DFT results

According to GGA-PBE, MgZn3O4 (R3m) has an electron effective mass m* of 0.19 m₀. At the optB88-vdW level, ScBN2 (P3m1) shows an electron effective mass m* of 1.02 m₀. At the RPBE level, BaAl2ZrO6 (R32) shows an electron effective mass m* of 1.26 m₀. Experimentally, SnO2 (P42/mnm) at ambient pressure has an electron mass of 0.3 m_e (density-of-states). At the GGA-PBEsol level, SnO2 (P6222) (at 4 gigapascals) shows an electron effective mass m* of 0.37 m₀. According to GGA-PBEsol, CsKPtF6 (F-43m) has an electron effective mass m* of 2.28 m₀. At the GGA-PBE level, ScIn2GaN4 (P3m1) shows an electron effective mass m* of 0.14 m₀. According to GGA-PBE, CaSnZr2O6 (P4/mmm) has an electron effective mass m* of 0.72 m₀. At the GGA-PBEsol level, BaPbSn2O6 (Amm2) (+1% biaxial strain in the (001) plane) shows an electron effective mass m* of 0.23 m₀. According to GGA-PBE, ordered Hf0.5Zr0.5O2 (P21/m) (strained +3.38% in shear between [001] and [010]) has an electron effective mass m* of 0.90 m₀. According to GGA-PBE, Ga3AlP4 (R3m) (+2.4% biaxial strain in the (0001) plane, other dimensions held) has an electron effective mass m* of 0.14 m₀. According to r²SCAN+D3(BJ), Sn5MgO6 (P4mm) ((001)-plane biaxial strain: +1.6%, cell clamped out of plane) has an electron effective mass m* of 0.39 m₀. At the r2SCAN meta-GGA level, KTlCl2 (P-3m1) (using the KTlBr2 cell parameters) shows an electron effective mass m* of 0.50 m₀. According to r2SCAN meta-GGA, Ag2CO3 (C2/m) has an electron effective mass m* of 0.51 m₀. At the PBEsol+D3(BJ) level, MgCdS2O8 (Amm2) shows an electron effective mass m* of 0.44 m₀. At the mBJ level, ordered Mg0.2Zn0.8S (R3m) shows an electron effective mass m* of 0.28 m₀. According to r2SCAN meta-GGA, InGa2BN4 (P3m1) (at 4 gigapascals) has an electron effective mass m* of 0.21 m₀.